Calculated properties

According to r2SCAN meta-GGA, RuBiAs [P21/c] has a V/N of 21.2 Å³/atom. At the GGA-PBEsol level, a neutral Al interstitial in LaAg2Al3 [P6/mmm] (36-atom cell, from the pure elements) shows a formation enthalpy of 1.74 eV. According to HSEsol, a Nb_Hf center in tetragonal hafnium aluminum phosphide (Hf4AlP) [I422, No. 97] (substituted fraction x = 1/16) has a DOS within ~0.4 eV of EF of 0.311 states/eV per atom. According to r2SCAN meta-GGA, monoclinic intermetallic Rh4Co [C2/m, No. 12] has a net magnetization of 0.57 μB per atom. According to GGA-PBEsol, the (001) face of monoclinic intermetallic TaW4Mo [P2_1/m, No. 11] (film thickness 15.5 Å) has a work function of 3.98 eV. According to DFT-LDA, a W_Cr^{0} center in tetragonal intermetallic WCr4 [I4/m, No. 87] (W-rich limit, 25-atom supercell) (remark: doubtful: it includes the strain energy of another functional's geometry) has a formation enthalpy of 0.07 eV. At the WC level, Au substituting for Hg (site 2 of 2) in BeHg3Te4 [I-42m] (1 in 12) (remark: doubtful: it includes the strain energy of another functional's geometry) shows a ΔE_sub of 0.59 eV. According to r2SCAN+SOC, a neutral Sb vacancy in La5Si2Sb [Fmmm] (32-atom cell, from the pure elements) (remark: doubtful: it includes the strain energy of another functional's geometry) has a formation enthalpy of 4.22 eV.